Calculated properties

interstitial hydrogen in low-density amorphous InGaZnO₄ (4.75 g/cm³), realization no. 3 of the 168-atom cell | DD-PBE0 + transition-state theory with r²SCAN prefactors (remark: a learned potential made the glass; the activation energy is too high, to judge by measurements) | log10 of the defect diffusion coefficient in cm²/s for charge state +1 at 100 °C -24.2 | log10 of the defect diffusion coefficient in cm²/s for charge state +1 at 200 °C -19.4 | log10 of the defect diffusion coefficient in cm²/s for charge state +1 at 300 °C -16.3 | log10 of the defect diffusion coefficient in cm²/s for charge state +1 at 400 °C -14.1